DFT results

compound, space group, case, method, remark, result
low-density non-crystalline InGaZnO4 (mass density 5.24 g/cm³), -, "O atom (neighbours Ga at 1.80 Å (which has 3 O), Zn at 1.90 Å (4 O), In at 2.12 Å (5 O); 2.81 Å from the defect) at an O vacancy holding one H (charge +1; as H on metal; the missing O was bonded to 2 Ga and 1 Zn; nearest metals Ga at 1.8 Å, Ga at 1.9 Å, Zn at 2.6 Å, Zn at 3.0 Å and Zn at 3.2 Å)", r2SCAN, such values missed their lab check; a learned potential made the glass, NQCC C_Q for ¹⁷O -4.35 MHz; electric field gradient asymmetry parameter 0.65
TiN, Fm-3m, "freestanding 0.75-nm-thick (110)-oriented thin film, 5 atomic layers, 300 K, current along [001]", RPBE on rescaled r²SCAN geometries, not checked against measurements, width-normalised ballistic conductance for a chemical potential shift of -0.2 eV 8.40 G₀/nm; width-normalised ballistic conductance for a chemical potential shift of -0.1 eV 7.94 G₀/nm; width-normalised ballistic conductance for a chemical potential shift of +0.1 eV 8.81 G₀/nm; width-normalised ballistic conductance for a chemical potential shift of +0.2 eV 10.6 G₀/nm
α-cristobalite SiO2(101) with 4.9 single silanols per nm², -, "F atom (in F4P; bonded to P; F-P 1.60 Å; one of 2 alike) of reacted PF5 (split into F4HOP (with OH from the slab, with no bond to the surface) and F (on Si)), coverage 0.61 per nm²", HSE06 ΔSCF on r²SCAN+rVV10 geometries, "its lab check passed, but had no case like this; other products may be lower", "F 1s core-level binding energy (CLBE, from the surface's pre-adsorption vacuum level, aligned to one measured peak) 692.58 eV"
NH2 adsorbed on Ru(0001) precovered with 1.9 (EtCp) per nm², -, 1.59 nm² cell, r²SCAN+rVV10//rev-vdW-DF2, the same calculation in rev-vdW-DF2 missed its lab check on clean surfaces; the clean surface's cell may differ in width, change in E_ads with respect to the pristine surface (positive = less strongly bound) 0.24 eV